| crystal | space group | case | functional | remark | result |
|---|---|---|---|---|---|
| wurtzite gallium nitride | - | iron–fluorine defect pair (Fe(Ga)–F(i)), charge -1, spin 5/2, about Cs symmetry, nucleus: Ga with 4 N at 1.94 to 1.96 Å, 3.2 Å from the atom with the most spin, mean of 3 alike | PBEsol on HSE06 geometries | the isotropic part lacks core polarization | isotropic ⁶⁹Ga hyperfine coupling a 9.90 MHz; axial ⁶⁹Ga hyperfine coupling b (A∥ = a + 2b) 1.13 MHz |
| InGaZnO4 | P2/m | Li on Zn's site next to interstitial F, Ga and Zn ordered in rows, charge -1, spin 1/2, about C1 symmetry, nucleus: Ga with 4 O at 1.82 to 1.87 Å, 1.82 Å from the atom with the most spin | DFT-HSE06 | - | quadrupole coupling eQVzz/h of ⁶⁹Ga -15.1 MHz; field-gradient asymmetry η 0.38; net spin on the atom (in its Voronoi cell) -0.009 electrons; net s spin on the atom (in its PAW sphere) -0.005 electrons; net p spin on the atom (in its PAW sphere) -0.008 electrons; net d spin on the atom (in its PAW sphere) 0.003 electrons |
| Hf(N(CH3)2)3(NH)* ⟶ Hf(N(CH3)2)3* + NH* at the Hf/N-terminated HfN(100) surface | - | - | RPBE//rev-vdW-DF2 | - | activation barrier from the adsorbed reactant 2.19 eV |
| the second transition state in the aqueous cleavage of the Si-Si bond of Si(SiH3)(OH)2-SiH3 (a cluster model of silicon) by OH⁻ | - | 1 further explicit water, etchant at 1 mol/L, associative path; at this point: Si-Si breaks | ωB97M-V/SMD//B3LYP-D4 | - | Si-Si Wiberg bond order (bond to the leaving group) 0.38; intrinsic atomic orbital charge on the central Si 1.40 e; intrinsic atomic orbital charge on the leaving Si -0.13 e |
| sphalerite-type AlN with Li and V occupying 8.33% and 8.33% of the cation sublattice, respectively | - | zero pressure, one Al40Li4V4N48 SQS | DFT-r2SCAN | not checked against measurements; a structure has almost no gap, so the k-mesh may be too coarse; an electronic state is unsure | energy relative to the wurtzite phase -7.5 meV per formula unit |
| fluorinated m-HfO2(-111) (18.3 F/nm²) | - | one impact of a neutral 25 eV Xe atom, normal incidence, aim point 0.1 Å from the highest-lying Hf, line–atom distances 0.54 Å (F, 1.8 Å above top) and 0.10 Å (Hf, at top), 0 K slab | DFT-r2SCAN | not checked against measurements; one trajectory, not a mean | lasting energy change (of the relaxed slab and whatever left it, at rest, over the untouched slab and the free projectile) 1.32 eV |
| bare GaAs(110) | - | band of the symmetric Mo-O stretch of O bonded to Ga and Mo (one mode per cell) at the reacting site after the step MoO2Cl2 → MoO2Cl* + Cl*, 1.4 nm² cell | r²SCAN+rVV10 | the product may have lower forms | harmonic wavenumber 880 cm-1 |
| hydrogen-passivated Si(100)-2×1 surface with one hydrogen atom on each dimer atom | - | etch step (*Si)2(*SiH)SiH + HCl(g) → (*Si)(*SiH)SiHCl + *SiH (HCl breaking the Si-Si back bond; doped with P; P in place of a subsurface Si, two bonds from the site), in-plane cell area of 1.18 nm² | r²SCAN+rVV10 | not checked against measurements; a state is metallic, and so sensitive to the k-mesh | adsorption energy before reaction (negative if bound) -0.20 eV; reaction energy (from the separated reactants to the product, at the best site found) -0.21 eV |
| amorphous Al2O3 with 7.2 OH per nm² | - | reaction O-H* + WF6 → O-WF5* + HF (first ligand exchange), 1.11 nm² cell | rev-vdW-DF2//r²SCAN+rVV10 | not checked against measurements; one patch of a glass that a learned potential made; other bonds change too | adsorption energy before reaction (negative if bound) -1.00 eV; reaction energy (from the separated reactants to the separated products) -0.64 eV; reaction energy (from the separated reactants to the adsorbed products, before desorption) -1.21 eV; desorption energy of the gaseous product 0.57 eV |
| amorphous In-Ga-Zn-O (In:Ga:Zn = 1:1:4) | - | Ga atom (bonded to 4 O; 2.22 Å from the defect) at interstitial H (charge -1; as H on metal; nearest metals Zn at 1.6 Å, Ga at 2.2 Å, Ga at 2.6 Å, Ga at 3.0 Å and Zn at 3.1 Å) | LAK on r²SCAN geometries | such values missed their lab check; a learned potential made the glass; usually not the lowest form at this charge; includes a lasting rearrangement of the glass | quadrupole coupling C_Q of ⁷¹Ga 31.0 MHz |
| hexagonal vanadium disilicide | P6_222, no. 180 | site-exchange disorder, LRO parameter S = 0.76 (S = 1 ordered, S = 0 random), ferromagnetic starting moments, static lattice, direction-averaged | LDA + Kubo-Greenwood on PBEsol geometries | not checked against measurements; the host has few or slow carriers, so it may be off severalfold | residual resistivity of one spin channel alone (spin parallel to the starting moments) 410 μΩ cm; residual resistivity of one spin channel alone (spin antiparallel to the starting moments) 410 μΩ cm |
| tetragonal barium titanate | P4mm, no. 99 | tetragonal perovskite cell, [101] tension, otherwise stress-free | DFT-r2SCAN | in r2SCAN the structure is unstable, or nearly so, even before it's strained | distance between the Ti-O neighbours that the load stretches most (at 7.5% tensile strain) 2.441 Å; distance between the Ti-O neighbours that the load stretches most (at 10% tensile strain) 2.523 Å; distance between the Ti-O neighbours that the load stretches most (at 12.5% tensile strain) 2.641 Å |
| bare InAs(110) surface | - | surface In atom (bonded to 3 As, and to F of the adsorbate; 0.4 Å below the adsorbate-free surface's top heavy atom) beside the adsorbed product of the step WF6 → WF5* + F*, areal coverage of 0.64 per square nanometer | PBEsol ΔSCF on r²SCAN+rVV10 geometries | its lab check passed, but had no case like this; its calibration, in a metal, may not carry over; the product may have lower forms | core-level In 3d5/2 binding energy (from the vacuum level of the adsorbate-free surface, calibrated to one measured line) 448.84 eV |
| cyclo[CH(SiI3)CHCHCHCH](a) → Cp(a) + SiI3(a) step on a CoSi2(110) slab with mixed Co–Si termination | - | - | harmonic transition-state theory on optB88-vdW//rev-vdW-DF2 | the same calculation in rev-vdW-DF2 missed its lab check on barriers | log10 of the forward rate constant in s⁻¹ (200 °C) 6.7; log10 of the forward rate constant in s⁻¹ (300 °C) 8.1; log10 of the forward rate constant in s⁻¹ (400 °C) 9.1; log10 of the backward rate constant in s⁻¹ (300 °C, per site at unit coverages) -1.7; log10 of the reaction probability per collision from the gas (300 °C) 0.0 |
| hexagonal tungsten carbide | P-6m2, no. 187 | tantalum atoms randomly occupying tungsten lattice sites, W-site fraction 24%, overall site fraction 11.8/100 | DFT-PBEsol | - | density of states at the Fermi level 0.37 states/(eV atom) |
| amorphous In-Ga-Zn-O (In:Ga:Zn = 2:1:3) | - | O atom (bonded to 1 In and 3 Zn; 2.60 Å from the defect) at interstitial H (charge -1; as H on metal; nearest metals Zn at 1.7 Å, In at 1.8 Å, Zn at 2.7 Å, Zn at 2.8 Å and Zn at 3.0 Å) | DFT-r2SCAN | such values missed their lab check; a learned potential made the glass; usually not the lowest form at this charge; includes a lasting rearrangement of the glass | quadrupole coupling C_Q of ¹⁷O -1.99 MHz; field-gradient asymmetry η 0.83 |
| cubic ordered AlSb0.75As0.25 | P-43m, no. 215 | yttrium replacing aluminum (Y(Al)), atomically ordered alloy | DD-RSH-CAM | - | distance from the Y atom to its nearest neighbour, As (charge 0) 2.76 Å; displacement of the Y atom from the lattice site (charge 0) 0.23 Å |
| the transition state of the gas-phase protolysis Si(CH3)3(N(CH3)2) + HBr → SiBr(CH3)2(N(CH3)2) + CH4 | - | singlet path | ωB97X-D3(BJ) | - | magnitude of the imaginary frequency 366 cm-1; Si-H distance (additional bond between the two reactants) 1.94 Å; Si-H Mayer bond order (additional bond between the two reactants) 0.13; total Hirshfeld charge on the first reactant's atoms 0.40 e |
| monoclinic zirconia | - | yttrium–hydrogen defect pair (Y(Zr)–H(i)), charge +1, spin 1/2, about C1 symmetry, nucleus: O with 2 Zr at 2.03 to 2.10 Å and 1 Y at 2.16 Å, 2.74 Å from the atom with the most spin | DFT-HSE06 | a lower, rearranged state exists | isotropic ¹⁷O hyperfine coupling a -2.34 MHz; axial ¹⁷O hyperfine coupling b (A∥ = a + 2b) -2.49 MHz; net spin on the atom (in its Voronoi cell) 0.013 electrons; net p spin on the atom (in its PAW sphere) 0.012 electrons |
| reaction AlBr* + H* → Al* + HBr* on Al-terminated D023-ZrAl3(110) | - | - | rev-vdW-DF2 | this method missed its lab check; the path's real top is probably higher; only an estimate, as no saddle converged | activation barrier from the separately adsorbed reactants 1.64 eV |
| TiB2 | P6/mmm | Sn on B's site | DFT-r2SCAN | - | Bader charge of Sn -0.46 e; magnetic moment of Sn 0 μB; relaxation volume 20.2 Å³; shortest Sn-B distance 2.04 Å; shortest Sn-Ti distance 2.53 Å |
| the gas-phase oxidative addition Rh(Me-amd)(CO)2 + HF → RhH(Me-amd)F(CO)2 | - | Me-amd: N,N'-dimethylacetamidinate | ωB97X-D3(BJ) | a species has a lower, rearranged form | reaction entropy at 298 K and 1 bar -145.7 J/(mol K); zero-point contribution to the reaction enthalpy 5.6 kJ/mol |
| Mo(PF3) on the Si-terminated (110) surface of Mo5Si3 | - | - | r²SCAN+rVV10//rev-vdW-DF2 | the same calculation in rev-vdW-DF2 missed its lab check; a ligand is bound by another atom than usual | formation energy (against Mo(s), HF(g), PH3(g) and H2(g)) -1.66 eV |
| wet-etch step in which aqueous HF2⁻ and NH4⁺ together break the Ta-O bond of the Ta2O5 model TaO(OH)2-OTaO(OH)2 | - | microsolvated by 3 additional H2O, c(preassociated etchant) = 1 mol/L, entering ligand first adds to the metal center | r²SCAN-D4/SMD//B3LYP-D4 | this method missed its lab check; in ωB97M-V/SMD it lies below a neighboring minimum, so is no barrier from that side; includes the metal's uptake of water; the metal may hold too few waters; forms with a further bridge, which can be much lower, were left out | Gibbs energy of the first transition state relative to the separated reactants (Ta-F forms and H transfer, 25 °C) -72.8 kJ/mol |
| short-circuited RuO2(100)/Pca2_1-Hf0.5Zr0.5O2(001)/RuO2(100) heterostructure with each electrode terminated by its O plane | - | 8 cation planes thick, ordered alloy, rutile RuO2 strained to fit the film, abrupt single-domain model, polarization counted from cubic fluorite, with 1/2 O removed and 1/2 N added for each outermost cation at its top interface, at the bottom electrode | r²SCAN+rVV10 | this method missed its lab check; an electrode reconstructed; sensitive to spin; includes any change in the interface's bonding | change in the electron barrier on polarization switching (pointing away from the electrode minus toward it) 1.86 eV; effective screening length 0.245 Å |
| the gas-phase ligand exchange MoF6 + Ga(CH3)3 → Mo(CH3)F5 + Ga(CH3)2F | - | - | transition-state theory with Eckart tunneling on ωB97M-V//ωB97X-D3(BJ) (ωB97X-V for some structures) | not checked against measurements | log10 of the rate constant in cm³ molecule⁻¹ s⁻¹ (100 °C, high-pressure limit) -20.3; log10 of the rate constant in cm³ molecule⁻¹ s⁻¹ (200 °C, high-pressure limit) -19.1; log10 of the rate constant in cm³ molecule⁻¹ s⁻¹ (300 °C, high-pressure limit) -18.4; log10 of the rate constant in cm³ molecule⁻¹ s⁻¹ (400 °C, high-pressure limit) -17.8 |
| wurtzite aluminum nitride | - | zirconium–vacancy defect pair (Zr(Al)–V(Al)), defect charge of -2 | DFT-r2SCAN | such values missed their lab check, which had only other elements | initial-state Al 2p binding-energy shift from the perfect crystal (mean over 2 atoms 2.7 Å from the defect's centre) -1.02 eV; initial-state Al 2p binding-energy shift from the perfect crystal (mean over 2 atoms 3.4 Å from the defect's centre, the lower in value of 2 sorts there) -1.34 eV; initial-state Al 2p binding-energy shift from the perfect crystal (one atom 3.4 Å from the defect's centre, the higher in value of 2 sorts there) -0.60 eV; initial-state Al 2p binding-energy shift from the perfect crystal (mean over 2 atoms 4.0 Å from the defect's centre) -1.38 eV; initial-state Al 2p binding-energy shift from the perfect crystal (one atom 4.1 Å from the defect's centre) -1.33 eV; initial-state Al 2p binding-energy shift from the perfect crystal (one atom 4.2 Å from the defect's centre) -1.32 eV |
| 4-atom niobium cluster supported on the bare (10-10) surface of wurtzite ZnO | - | prior to any reaction with the substrate | HSE06+D3(BJ)//r²SCAN+rVV10 | the same calculation in r2SCAN+rVV10 missed its lab check; rests on an intact structure that is metastable against reacting with the surface; the program warned about an electronic state; the flat form isn't level | energy of the heaped or upright form less the flat-lying form 1.01 eV |
| intermediate 1 in the scission of the Si-O bond of SiO2 (cluster model Si(OH)2F-OSi(OH)3) by H3PO4 in an aqueous medium | - | 6 further explicit waters, etchant at 1 mol/L, associative path; at this point: adduct | ωB97M-V/SMD//B3LYP-D4 | - | Si-O Wiberg bond order (bond to the leaving group) 0.68; intrinsic atomic orbital charge on the central Si 1.92 e; intrinsic atomic orbital charge on the leaving O -1.03 e |
| α-cristobalite SiO2(101) with 4.9 single silanols per nm² | - | O atom (in C12H21O5Ti; bonded to 2 O) of the adsorbed product of the step O-Ti(C5Me5)(OMe)2* + O3 → O-Ti(OMe)2(C5Me5O3)* (earlier: Ti(C5Me5)(OMe)3 binds at O-H and loses OMe as MeOH), coverage 0.61 per nm² | PBEsol ΔSCF on r²SCAN+rVV10 geometries | its lab check passed, but had no case like this; the product may have lower forms; less sure, as electrons probably drifted into a level that the hole pulls down | core-level O 1s binding energy (from the vacuum level of the adsorbate-free surface, calibrated to one measured line) 540.17 eV; core-level O 1s binding-energy shift (relative to the substrate's own line) 2.23 eV |
| decomposition of an adsorbed EtCp ligand to adsorbed cyclo[C(CH2CH2)CHCHCHCH] and adsorbed H on Ir(100) | - | - | rev-vdW-DF2 | this method missed its lab check | activation barrier from the adsorbed reactant 0.44 eV |
| reaction Ni(CH2CHCH2)(Cp)* → Ni(cyclo[CCHCHCHCH])(CH2CHCH2)* + H* on Ni-terminated δ-Ni2Si(100) (axes b < a < c) precovered with 1.9 CH2CHCH2 per nm² | - | A = 1.05 nm² | rev-vdW-DF2 | the barrier may be too high, as the path starts above the reactants' lowest state | C-H distance in the transition state (breaking bond) 1.63 Å; magnitude of the transition state's imaginary frequency (rigid slab) 811 cm-1; net Bader charge on the adsorbate in the transition state -0.97 e; zero-point correction to the forward barrier -0.19 eV |